Simulation summary

| Compound | Space group | Functional | Energy of formation [eV/atom] |
|---|---|---|---|
| NbSW | P4/nmm | r2SCAN | -0.57 |
| hP16-B3W | P6_3/mmc | r2SCAN | -0.30 |
| BaGaSn | P3m1 | r²SCAN+rVV10 | -0.68 |
| CdHgLi2Sb2 | P-4m2 | r²SCANh | -0.43 |
| Hf2NiRh4Pt | P4/mmm | r2SCAN | -0.82 |
| BrF3Ge | I4mm | rev-vdW-DF2 | -1.86 |
| CaCl2F12 | P4/nbm | r2SCAN | -1.23 |
| Bi6O20P4Pb | P-1 | r²SCAN+rVV10 | -2.00 |